First-principles data

When Cd5ZnO6 (P-6m2, no. 187) is calculated with r2SCAN (remark: doubtful), the density of states within about 0.4 eV of the Fermi level is 0.026 states/eV per atom.

We ran r2SCAN on TiCo6Pb3Si3 (P3m1, no. 156) (constrained to the TiCo6Ge3Si3 lattice) and found that its density of states within about 0.4 eV of the Fermi level is 0.608 states/eV per atom.